DFT results

Calculations on N on O's site next to Ti on Hf's site in monoclinic HfO2 (P21/c) (charge 0, spin 1/2, on the O site with 3 Hf at a mean 2.08 Å, about C1 symmetry, nucleus: Hf with 6 O at 2.02 to 2.27 Å and 1 N at 2.22 Å, 2.22 Å from the atom with the most spin) with HSE06 hybrid DFT (remark: hardly checked against measurements for such a metal; this charge is never the stable one; the isotropic part lacks core polarization) yield an isotropic hyperfine coupling constant of ¹⁷⁷Hf of -16.2 MHz and a ¹⁷⁷Hf anisotropic hyperfine parameter b (A∥ = a + 2b) of -0.55 MHz.